| formula | symmetry | case | expt. | functional | remark | result |
|---|---|---|---|---|---|---|
| Hf₂Zr₂N₃ | C2/m, monoclinic | - | - | PBEsol | - | magnetization M 0.0 μ_B/atom |
| Ca₅Ni₂Sb | I4/mcm, tetragonal | (1 1 2) slab, nonmagnetic calculation | - | r2SCAN | - | electron work function 2.5 eV |
| GdCu₅In | Pnma, orthorhombic | - | - | r2SCAN | - | mass density 9.12 g/cc; energy above the lowest-energy combination of other phases 7 meV/atom; cohesive energy per atom 3.93 eV/atom; density of states at the Fermi energy 0.51 per eV per atom |
| Nd₆InSi₂ | Immm, orthorhombic | - | - | r2SCAN | - | enthalpy of formation -0.6 eV/atom |
| Co₃Ru₄ | R3̄m, rhombohedral | - | - | r2SCAN | - | mass density 11.01 g/cc; energy above the lowest-energy combination of other phases 188 meV/atom; cohesive energy per atom 5.44 eV/atom; density of states at the Fermi energy 0.88 per eV per atom |
| Cu₂Ga₂Te₃Se | C2, monoclinic | (1 1 0) slab | - | r2SCAN | - | surface energy per unit area 0.4 J/m^2 |
| wurtzite-stannite Cu2HgGeS4 | Pmn21 | - | band gap = 1.6 eV (high-temperature orthorhombic) | HSE06 | - | calculated smallest valence-to-conduction band separation at the same k-point 1.23 eV |
| Hg₈Zn₃MoTe₁₂ | P1, triclinic | (0 1 0) slab | - | r²SCAN+rVV10 | - | surface energy per unit area 0.3 J/m^2 |
| GaAlO₂ | R3̄m, rhombohedral | - | - | r2SCAN | - | mean atomic volume 10 Å³/atom |
| N-niobia | C2/m, monoclinic | (0 0 1) slab | - | the study of adsorption in HSE06 (starting from r²SCAN's structures) | - | HSE06 adsorption energy of CO -0.21 eV |
| AgGa2AsSe2 | I-4m2 | neutral Se vacancy | - | r2SCAN | - | change in net magnetic moment per vacancy 0.00 μB |
| NdNi₂Sn₂ | P4/nmm, tetragonal | (1 0 1) slab, nonmagnetic calculation | - | r2SCAN | - | surface energy per unit area 1.3 J/m^2 |
| MgRhBi2 | P-3m1 | (0001) surface | - | r2SCAN | - | surface energy per unit area 0.8 J/m^2 |
| TiNb₂AlB₈ | P6/mmm, hexagonal | (0001) slab | - | r2SCAN | - | electron work function 4.8 eV |
| Mg₆CdZnO₈ | P4/mmm, tetragonal | - | - | r2SCAN | - | mean atomic volume 10 Å³/atom |
| Li₂₄NiNb₇O₂₈ | P1, triclinic | - | - | r2SCAN | - | mass density 3.75 g/cc; energy above the lowest-energy combination of other phases 104 meV/atom; cohesive energy per atom 5.18 eV/atom |
| VMn₂NiP₂ | Pmc2₁, orthorhombic | - | - | r2SCAN | - | magnetization M 0.0 μ_B/atom |
| Y₂Si | Cmcm, orthorhombic | (1 3 2) slab | - | PBEsol | - | electron work function 3.1 eV |
| AuIrTe4 | P2/m | (100) surface | - | r2SCAN | - | electron work function 5.2 eV |
| TaNbS₄ | Pmmn, orthorhombic | - | - | r²SCAN+D4 | - | G 31 GPa; tensile modulus 76 GPa |
| LuWN3 | R3c | - | - | r2SCAN | - | calculated smallest valence-to-conduction band separation at the same k-point 1.99 eV |
| Sc₂Mn₃Ir | C2/m, monoclinic | (3 1 1̄) slab | - | r2SCAN | - | surface energy per unit area 1.8 J/m^2 |
| Nb5Si3 | I4/mcm | - | density = 7.16 g/cm³ | r²SCAN+rVV10 | - | mass density 7.11 g/cc; energy above the lowest-energy combination of other phases -61 meV/atom; cohesive energy per atom 6.79 eV/atom; density of states at the Fermi energy 0.37 per eV per atom |
| AuThN | P4/nmm, tetragonal | - | - | HSE06 | - | calculated VBM–CBM gap 0.0 eV |
| CuHg₁₂Cd₁₁O₂₄ | C2/m, monoclinic | - | - | r2SCAN | - | enthalpy of formation -0.8 eV/atom |
| YRh16Pt7 | Cm | (11-1) surface | - | r2SCAN | - | surface energy per unit area 2.2 J/m^2 |
| LiFe₂P₂ | I4/mmm, tetragonal | - | - | r2SCAN | - | particle elongation (Gibbs–Wulff construction) 1; flatness of the equilibrium crystal habit 2.06; area-weighted mean surface energy from the Wulff construction 1.00 J/m^2; ΔEf (5 nm particle) -0.362 eV/atom |
| Ga3AlSe4 | P63mc | - | - | r²SCAN+D4 | - | magnetization M 0.0 μ_B/atom |
| La₂Zn₃Ga₅ | Ibam, orthorhombic | (1 0 1) slab | - | r2SCAN | - | electron work function 3.8 eV |
| Bi₇SnRu₁₆O₄₈ | Cm, monoclinic | - | - | r2SCAN | - | enthalpy of formation -1.2 eV/atom |
| LaAl | Cmcm, orthorhombic | - | - | r2SCAN | - | signed spin polarisation of the current (majority +, minority −) 0.00 %; minimum plasma frequency over all directions 1.92 eV; intraband plasma frequency maximised over crystal directions 2.99 eV; ρ × λ 35.6 10⁻¹⁶ Ω m²; best-axis resistivity scaling figure of merit ρ0 × λ 26.0 10⁻¹⁶ Ω m²; resistivity–mean free path product along the least favorable axis 55.2 10⁻¹⁶ Ω m² |
| Bi₈InIr₇O₃₂ | P1, triclinic | - | - | r²SCANh | the magnetic order is undecided | magnetization M 0.0 μ_B/atom |